Calculated properties

Within r²SCAN+rVV10, Sn3O5Te (P-1, triclinic) is found to have a formation energy per atom of -1.6 eV per atom.
La3MnPO3Te (P4/nmm) was studied in DFT-HSE06, where its formation energy per atom equals -2.7 eV per atom.
Ni3Fe2O6 (C2/m, monoclinic) was studied in r²SCAN+U, where its formation energy per atom equals -1.4 eV per atom.
Zn3AlSb3 (P42/nmc) was studied in r²SCAN+rVV10, where its formation energy per atom equals 0.0 eV per atom.
Within DFT-r2SCAN, YPON2 (Pnma, orthorhombic) is found to have a formation energy per atom of -1.3 eV per atom.
CrNbRuSe6 (P-1, triclinic) was studied in r²SCAN+rVV10, where its formation energy per atom equals -0.7 eV per atom.
Y7Ge (Fm-3m, cubic) was studied in DFT-r2SCAN, where its formation energy per atom equals 0.0 eV per atom.
Ag5TiS4 (P-1) was studied in r²SCAN+rVV10, where its formation energy per atom equals -0.5 eV per atom.